| compound | space group | system | functional | result |
|---|---|---|---|---|
| (110) YPd surface | Cmcm, no. 63 | top layer Y, then Pd | r²SCAN | outer atoms move out from slab middle (Y) -0.17 Å |
| (101) zircon-type scandium arsenate surface | - | top layer Sc, then 2 O | r²SCAN | outer atoms move out from slab middle (Sc) -0.39 Å |
| (001) Ag₅Hg₄P₈Cl₅ surface | C2/m, no. 12 | top layer half a plane of Ag, then 2 Cl | r²SCAN | outer atoms move out from slab middle (Ag) -0.42 Å |
| (112) BaLa₂MnS₅ surface | I4/mcm, no. 140 | top layer half a plane of Mn₂S₂, then S | r²SCAN | outer atoms move out from slab middle (S) -0.28 Å; outer atoms move out from slab middle (Mn) -0.32 Å |
| (110) SmCu₄Ag surface | F4̄3m, no. 216 | top layer half a plane of Cu, then SmCu₂Ag | r²SCAN | outer atoms move out from slab middle (Cu) -0.21 Å |
| (101) BaLaCuTe₃ surface | Pnma, no. 62 | top layer Cu, then Te and Te | r²SCAN+rVV10 | outer atoms move out from slab middle (Cu) -0.65 Å |
| (010) K₂AgTaS₄ surface | Fddd, no. 70 | top layer 2 S, then K₂AgTa | r²SCAN+rVV10 | outer atoms move out from slab middle (S) -0.21 Å |
| Sc4O | Cmce | (010) surface, ending in Sc over Sc and O | r²SCAN | outer atoms move out from slab middle (Sc) -0.07 Å |
| (112) D022 tantalum trialuminide surface | - | top layer TaAl₃, then TaAl₃ | r²SCAN | outer atoms move out from slab middle (Ta) -0.08 Å |
| (111) antiperovskite Mn₃RhN surface | - | top layer half a plane of N, then Mn₃Rh | r²SCAN | outer atoms move out from slab middle (N) -0.16 Å |
| Ca(N3)2 | Fddd | (011) surface, ending in N over N, N and Ca | r²SCAN | outer atoms move out from slab middle (N) -0.10 Å |
| (010) Zn₂SiO₅ surface | Imm2, no. 44 | top layer 2 O, then 2 Zn | r²SCAN | outer atoms move out from slab middle (O) 0.00 Å |
| (001) HfCoGe surface | Pnma, no. 62 | top layer Co, then Ge | r²SCAN | outer atoms move out from slab middle (Co) -0.08 Å |
| CaY2O4 | Fd-3m | (111) surface, ending in half a plane of Y over Ca | r²SCAN | outer atoms move out from slab middle (Y) -0.10 Å |
| (110) Y₂Ni₂Au surface | Cmmm, no. 65 | top layer Y, then Ni | r²SCAN | outer atoms move out from slab middle (Y) -0.21 Å |
| Ca4SbAsO | I4mm | (110) surface, ending in half a plane of Ca over Ca2SbAsO | r²SCAN | outer atoms move out from slab middle (Ca) -0.28 Å |
| (001) Ag₂MgSnS₄ surface | P4̄2m, no. 111 | top layer half a plane of Ag, then 2 S | r²SCAN | outer atoms move out from slab middle (Ag) -1.17 Å |
| (110) Hg₂Cd surface | I4/mmm, no. 139 | top layer Hg₂Cd, then Hg₂Cd | r²SCAN | outer atoms move out from slab middle (Hg) 0.01 Å; outer atoms move out from slab middle (Cd) -0.16 Å |
| (010) Sc₂Pt₃Si₂ surface | Pbam, no. 55 | top layer Sc, then Si | r²SCAN | outer atoms move out from slab middle (Sc) -0.19 Å |
| GdTe₂ (gadolinium ditelluride) | P4/nmm, no. 129 | (100) surface, top layer GdTe₂, then GdTe₂ | r²SCAN+rVV10 | outer atoms move out from slab middle (Gd) -0.39 Å |
| (101) HoRuSi surface | Pnma, no. 62 | top layer Ho, then HoSi | r²SCAN | outer atoms move out from slab middle (Ho) -0.07 Å |
| Fe2TiGa | Fm-3m | (110) surface, ending in Fe2TiGa over Fe2TiGa | r²SCAN | outer atoms move out from slab middle (Fe) -0.14 Å; outer atoms move out from slab middle (Ti) 0.01 Å; outer atoms move out from slab middle (Ga) 0.04 Å |
| (001) Y₃In₅S₁₂ surface | P2₁/m, no. 11 | top layer S, then InS | r²SCAN | outer atoms move out from slab middle (S) 0.38 Å |
| La4Ti3O12 | R-3 | (10-11) surface, ending in O over Ti | r²SCAN | outer atoms move out from slab middle (O) 0.27 Å |